Computed values

| Compound | Space group | Method | Result |
|---|---|---|---|
| Cu2FeSbO6 | P1 | r2SCAN+U | electron occupation of the 3d subshell per copper atom 9.2; VBM-referenced center of mass of the occupied Cu 3d partial DOS -3.46 eV; electron occupation of the 3d subshell per iron atom 5.6; VBM-referenced center of mass of the occupied Fe 3d partial DOS -6.19 eV; electron occupation of the 5s subshell per antimony atom 0.7; VBM-referenced center of mass of the occupied Sb 5s partial DOS -8.60 eV |
| BiSbTe3 | P2_1/m | r2SCAN+rVV10 | electron occupation of the 5s subshell per tellurium atom 1.9; VBM-referenced center of mass of the occupied Te 5s partial DOS -10.84 eV; electron occupation of the 5p subshell per tellurium atom 4.3; VBM-referenced center of mass of the occupied Te 5p partial DOS -2.33 eV |
| K6OTe2 | P-3m1 | r2SCAN+rVV10 | electron occupation of the 3p subshell per potassium atom 6.0; VBM-referenced center of mass of the occupied K 3p partial DOS -13.72 eV; electron occupation of the 2p subshell per oxygen atom 5.4; VBM-referenced center of mass of the occupied O 2p partial DOS -0.18 eV; electron occupation of the 5s subshell per tellurium atom 1.8; VBM-referenced center of mass of the occupied Te 5s partial DOS -9.25 eV |
| Mg6Sb5 | R-3c | r2SCAN+rVV10 | electron occupation of the 5s subshell per antimony atom 1.8; centre of gravity of the occupied Sb 5s states with respect to the Fermi energy -8.68 eV; electron occupation of the 5p subshell per antimony atom 4.5; centre of gravity of the occupied Sb 5p states with respect to the Fermi energy -1.76 eV |
| Fr4HfPo4 | I-42m | r2SCAN+rVV10 | electron occupation of the 5d subshell per hafnium atom 2.8; VBM-referenced center of mass of the occupied Hf 5d partial DOS -1.24 eV; electron occupation of the 6p subshell per polonium atom 4.9; VBM-referenced center of mass of the occupied Po 6p partial DOS -0.92 eV |
| ZrNiIn | Pmma | r2SCAN meta-GGA | electron occupation of the 4d subshell per zirconium atom 3.1; centre of gravity of the occupied Zr 4d states with respect to the Fermi energy -2.28 eV; electron occupation of the 3d subshell per nickel atom 8.8; centre of gravity of the occupied Ni 3d states with respect to the Fermi energy -2.21 eV; electron occupation of the 5s subshell per indium atom 1.1; centre of gravity of the occupied In 5s states with respect to the Fermi energy -6.31 eV |
| C20H16N4O16Yb2 | P-1 | r2SCAN+rVV10 | electron occupation of the 2p subshell per nitrogen atom 3.7; VBM-referenced center of mass of the occupied N 2p partial DOS -5.05 eV; electron occupation of the 1s subshell per hydrogen atom 0.5; VBM-referenced center of mass of the occupied H 1s partial DOS -6.90 eV; electron occupation of the 5d subshell per ytterbium atom 1.1; VBM-referenced center of mass of the occupied Yb 5d partial DOS -4.74 eV |
| SrIn5 | P6/mmm | r2SCAN meta-GGA | electron occupation of the 5s subshell per indium atom 1.3; centre of gravity of the occupied In 5s states with respect to the Fermi energy -4.96 eV; electron occupation of the 5p subshell per indium atom 2.0; centre of gravity of the occupied In 5p states with respect to the Fermi energy -2.89 eV |
| Mn3FeCr8O16 | Cm | r2SCAN+U | electron occupation of the 2p subshell per oxygen atom 5.1; VBM-referenced center of mass of the occupied O 2p partial DOS -4.50 eV |
| Y3GaN2 | P6_3/mmc | r2SCAN meta-GGA | electron occupation of the 4d subshell per yttrium atom 1.6; centre of gravity of the occupied Y 4d states with respect to the Fermi energy -2.74 eV; electron occupation of the 4s subshell per gallium atom 1.3; centre of gravity of the occupied Ga 4s states with respect to the Fermi energy -5.49 eV; electron occupation of the 4p subshell per gallium atom 2.2; centre of gravity of the occupied Ga 4p states with respect to the Fermi energy -1.27 eV |
| Sc6InBi | P4/mmm | r2SCAN meta-GGA | electron occupation of the 3d subshell per scandium atom 1.9; centre of gravity of the occupied Sc 3d states with respect to the Fermi energy -1.20 eV; electron occupation of the 5s subshell per indium atom 1.2; centre of gravity of the occupied In 5s states with respect to the Fermi energy -5.93 eV; electron occupation of the 5p subshell per indium atom 3.0; centre of gravity of the occupied In 5p states with respect to the Fermi energy -1.91 eV |
| Ba4Ti11O26 | P1 | r2SCAN meta-GGA | electron occupation of the 5p subshell per barium atom 5.9; VBM-referenced center of mass of the occupied Ba 5p partial DOS -10.16 eV; electron occupation of the 3d subshell per titanium atom 2.0; VBM-referenced center of mass of the occupied Ti 3d partial DOS -2.74 eV; electron occupation of the 2p subshell per oxygen atom 4.9; VBM-referenced center of mass of the occupied O 2p partial DOS -1.95 eV |
| HfZr2Ni3PdAs4 | Pm | r2SCAN meta-GGA | electron occupation of the 5d subshell per hafnium atom 3.0; centre of gravity of the occupied Hf 5d states with respect to the Fermi energy -3.19 eV; electron occupation of the 4d subshell per zirconium atom 3.2; centre of gravity of the occupied Zr 4d states with respect to the Fermi energy -3.02 eV; electron occupation of the 3d subshell per nickel atom 8.9; centre of gravity of the occupied Ni 3d states with respect to the Fermi energy -2.13 eV |
| ScPtZnAl | F-43m | r2SCAN meta-GGA | electron occupation of the 3p subshell per aluminum atom 2.8; centre of gravity of the occupied Al 3p states with respect to the Fermi energy -3.49 eV |
| C9H16N2O3 | P-1 | r2SCAN+rVV10 | electron occupation of the 2p subshell per carbon atom 2.7; VBM-referenced center of mass of the occupied C 2p partial DOS -4.73 eV; electron occupation of the 1s subshell per hydrogen atom 0.7; VBM-referenced center of mass of the occupied H 1s partial DOS -4.63 eV; electron occupation of the 2p subshell per oxygen atom 4.7; VBM-referenced center of mass of the occupied O 2p partial DOS -3.13 eV |
| Sc2TiTe4 | C2/m | r2SCAN+rVV10 | electron occupation of the 5p subshell per tellurium atom 4.6; VBM-referenced center of mass of the occupied Te 5p partial DOS -3.18 eV |
| Mn3Cu4Ge2 | P-62m | r2SCAN meta-GGA | electron occupation of the 4p subshell per germanium atom 3.4; centre of gravity of the occupied Ge 4p states with respect to the Fermi energy -4.27 eV |
| La3PdN | Pnma | r2SCAN meta-GGA | electron occupation of the 5d subshell per lanthanum atom 1.9; centre of gravity of the occupied La 5d states with respect to the Fermi energy -1.85 eV; electron occupation of the 4f subshell per lanthanum atom 0.2; centre of gravity of the occupied La 4f states with respect to the Fermi energy -2.12 eV; electron occupation of the 4d subshell per palladium atom 9.2; centre of gravity of the occupied Pd 4d states with respect to the Fermi energy -3.35 eV |
| Bi6GeSe10 | R-3m | r2SCAN+rVV10 | electron occupation of the 4p subshell per selenium atom 4.5; VBM-referenced center of mass of the occupied Se 4p partial DOS -2.52 eV |
| La2AlVO6 | P2_1/c | r2SCAN+U | electron occupation of the 5d subshell per lanthanum atom 1.1; VBM-referenced center of mass of the occupied La 5d partial DOS -4.43 eV; electron occupation of the 4f subshell per lanthanum atom 0.2; VBM-referenced center of mass of the occupied La 4f partial DOS -3.47 eV; electron occupation of the 3p subshell per aluminum atom 0.6; VBM-referenced center of mass of the occupied Al 3p partial DOS -5.59 eV |
| CsBaVS4 | P2_1/m | r2SCAN+rVV10 | electron occupation of the 5p subshell per cesium atom 6.0; VBM-referenced center of mass of the occupied Cs 5p partial DOS -7.37 eV; electron occupation of the 5p subshell per barium atom 6.0; VBM-referenced center of mass of the occupied Ba 5p partial DOS -12.01 eV; electron occupation of the 3d subshell per vanadium atom 3.7; VBM-referenced center of mass of the occupied V 3d partial DOS -2.35 eV |
| Rb3Cd2Cl2F5 | I4/mmm | r2SCAN meta-GGA | electron occupation of the 4p subshell per rubidium atom 6.0; VBM-referenced center of mass of the occupied Rb 4p partial DOS -8.03 eV; electron occupation of the 4d subshell per cadmium atom 10; VBM-referenced center of mass of the occupied Cd 4d partial DOS -5.54 eV; electron occupation of the 3p subshell per chlorine atom 5.7; VBM-referenced center of mass of the occupied Cl 3p partial DOS -0.63 eV |
| PdCu2Au | Pmmn | r2SCAN meta-GGA | electron occupation of the 4d subshell per palladium atom 9.5; centre of gravity of the occupied Pd 4d states with respect to the Fermi energy -2.70 eV; electron occupation of the 3d subshell per copper atom 9.8; centre of gravity of the occupied Cu 3d states with respect to the Fermi energy -2.34 eV; electron occupation of the 5d subshell per gold atom 9.7; centre of gravity of the occupied Au 5d states with respect to the Fermi energy -4.80 eV |
| Ba2LaAl2P4 | C2/m | r2SCAN+rVV10 | electron occupation of the 3p subshell per phosphorus atom 4.2; centre of gravity of the occupied P 3p states with respect to the Fermi energy -3.63 eV |
| Tl5InCl6 | C2/m | r2SCAN+rVV10 | electron occupation of the 3p subshell per chlorine atom 5.4; VBM-referenced center of mass of the occupied Cl 3p partial DOS -2.68 eV |
| Ni13ZnGe8 | P3_121 | r2SCAN meta-GGA | electron occupation of the 3d subshell per nickel atom 8.9; centre of gravity of the occupied Ni 3d states with respect to the Fermi energy -2.30 eV; electron occupation of the 3d subshell per zinc atom 9.9; centre of gravity of the occupied Zn 3d states with respect to the Fermi energy -7.88 eV; electron occupation of the 4s subshell per germanium atom 1.5; centre of gravity of the occupied Ge 4s states with respect to the Fermi energy -9.82 eV |
| Li2ScInO4 | P2/m | r2SCAN meta-GGA | electron occupation of the 2p subshell per oxygen atom 5.1; VBM-referenced center of mass of the occupied O 2p partial DOS -1.61 eV |
| HfMn3Rh4 | Im-3m | r2SCAN meta-GGA | electron occupation of the 5d subshell per hafnium atom 2.9; centre of gravity of the occupied Hf 5d states with respect to the Fermi energy -3.25 eV; electron occupation of the 3d subshell per manganese atom 5.5; centre of gravity of the occupied Mn 3d states with respect to the Fermi energy -2.62 eV; electron occupation of the 4d subshell per rhodium atom 8.4; centre of gravity of the occupied Rh 4d states with respect to the Fermi energy -2.58 eV |
| CsNi(CN)2Br | I4/mmm | r2SCAN meta-GGA | electron occupation of the 2p subshell per nitrogen atom 3.7; VBM-referenced center of mass of the occupied N 2p partial DOS -4.56 eV; electron occupation of the 4p subshell per bromine atom 5.7; VBM-referenced center of mass of the occupied Br 4p partial DOS -1.71 eV |
| Ti6InC | R-3 | r2SCAN meta-GGA | electron occupation of the 2p subshell per carbon atom 3.4; centre of gravity of the occupied C 2p states with respect to the Fermi energy -3.79 eV |
| Y3Pd4Sn4 | Immm | r2SCAN meta-GGA | electron occupation of the 5p subshell per tin atom 2.9; centre of gravity of the occupied Sn 5p states with respect to the Fermi energy -2.67 eV |
| bismuth zirconate | P2_1 | r2SCAN meta-GGA | electron occupation of the 6s subshell per bismuth atom 1.8; VBM-referenced center of mass of the occupied Bi 6s partial DOS -7.95 eV; electron occupation of the 6p subshell per bismuth atom 1.3; VBM-referenced center of mass of the occupied Bi 6p partial DOS -3.51 eV; electron occupation of the 4d subshell per zirconium atom 1.7; VBM-referenced center of mass of the occupied Zr 4d partial DOS -3.24 eV |